Calculated properties

NbLaCaBaO6 (I-4) by DFT-HSE06 (remark: doubtful: it includes the strain energy of another functional's geometry) => ΔH_mix relative to Ba2LaNbO6 (I4/m) and Ca2LaNbO6 (I4/m) -5.671 meV/atom